Simulation summary

When As at the Σ11 (332)[1$\bar{1}$0] symmetric tilt grain boundary in bcc Mo (most energetically favourable site, 1 impurity atom per 0.93 nm²) is calculated with r2SCAN, the smallest As-Mo spacing around the As solute is 2.52 Å, the Bader partial charge of the As impurity atom is -0.94 e and the As solute Voronoi volume is 15.7 Å3.